{"formula": "Mg2Ni3Si Laves phase", "case": "uniaxially strained by -1% along [0001]", "xc": "vdW-DF-C09", "calculated band gap [eV]": 0.00}
{"formula": "MgO3Si post-perovskite", "case": "external pressure of 4.5 GPa", "xc": "LC-ωPBE", "calculated band gap [eV]": 13.46, "experiment": "MgO3Si (enstatite, Pbca) at ambient pressure: band gap = 8.8 eV (300 K, normal-incidence specular reflectance)"}
{"formula": "Cu2PbSe2Te", "sg": "Imm2", "xc": "hybrid DFT (HSE06)", "calculated band gap [eV]": 0.00}
{"formula": "Al6As6GaIn3Sb4", "sg": "#5", "case": "uniaxially strained by -1% along [100]", "xc": "hybrid DFT (HSE06)", "calculated band gap [eV]": 1.36}
{"formula": "pseudobrookite-type O5Sc2Ti", "case": "ε_biax = +2.4% in the (001) plane, all other strains zero", "xc": "DFT-PBEsol", "calculated band gap [eV]": 3.09}
{"formula": "H6K2LiMn", "sg": "#164", "xc": "GW (G₀W₀@r2SCAN)", "calculated band gap [eV]": 2.50}
{"formula": "H-type La2O7Si2", "sg": "#2", "case": "uniaxially strained by -1.5% along [010]", "xc": "hybrid DFT (HSE06)", "calculated band gap [eV]": 6.88}
{"formula": "PtS", "sg": "#84", "case": "shear strain of +0.75% between the [100] and [001] directions", "xc": "hybrid DFT (HSE06)", "calculated band gap [eV]": 1.26, "experiment": "unstrained PtS (P42/mmc): band gap = 0.64 eV (thermal gap)"}
{"formula": "C3N6Y2", "sg": "#12", "case": "uniaxially strained by +2% along [010]", "xc": "DFT-PBEsol", "calculated band gap [eV]": 2.44}
{"formula": "Hg2SSe2Zn", "sg": "#156", "case": "external pressure of 3 GPa", "xc": "DFT-PBEsol", "calculated band gap [eV]": 0.00}
{"formula": "Al2LaLuO6", "sg": "#123", "case": "external pressure of 6 GPa", "xc": "TPSS", "calculated band gap [eV]": 3.25}
{"formula": "CaF6HgRb2", "sg": "#225", "xc": "GW (G₀W₀@HSE06)", "calculated band gap [eV]": 7.39}
{"formula": "SrPtO3", "sg": "P6322", "xc": "evGW0@r2SCAN", "calculated band gap [eV]": 4.58}
{"formula": "FeGaI6", "sg": "#8", "case": "external pressure of 1 GPa", "xc": "mTASK", "calculated band gap [eV]": 1.59}
{"formula": "Mo5NbTa2", "sg": "#139", "xc": "hybrid DFT (HSE06)", "calculated band gap [eV]": 0.00}
{"formula": "BiFeGa2O6", "sg": "#146", "xc": "hybrid DFT (HSE06)", "remark": "not the ground state; doubtful: two programs disagree under PBEsol", "calculated band gap [eV]": 2.74}